DFT results

crystal & case & functional & remark & result \\
\hline
fluorine-passivated Si(100)-2×1 surface with one fluorine atom on each dimer atom & etch step (*Si)2CF2 + HF(g) → (*Si)CHF2 + *SiF (HF breaking the C-Si back bond; once the site has reacted with 1 F2; C in place of the reacting Si atom), lateral cell size: 1.18 nm² & r²SCAN+rVV10 & not checked against measurements & product energy relative to the separated reactants at the best site found -1.36 eV \\
slab of GaN(0001) passivated with NH2 on ¾ of its uppermost Ga atoms and NH3 on the remaining ¼ & etch step *Ga + *NH2 + HI(g) → *Ga-I + NH3(g) (HI turning NH2 into NH3), in-plane supercell area: 1.05 nm2 & r²SCAN+rVV10 & not checked against measurements; the polar slab has an unscreened field & best-site net reaction energy including product desorption, relative to the separated reactants -0.98 eV; reaction energy from the separated reactants to the adsorbed products, before desorption -0.85 eV \\
CH3CH2CH2(ads) → CH3CHCH2(ads) + H(ads) on Al/Cu-terminated η2-CuAl(001) in the b < c < a axis setting & - & RPBE//rev-vdW-DF2 & not checked against measurements & reaction energy relative to isolated adsorbed species, without coadsorbate interactions 0.37 eV \\
the reaction Al(N(CH3)2)F2* → AlF2* + N(CH3)2* on Al/Ru-terminated RuAl(110) & - & rev-vdW-DF2 & this method puts whole depositions too far uphill & reaction energy relative to isolated adsorbed species, without coadsorbate interactions 0.46 eV \\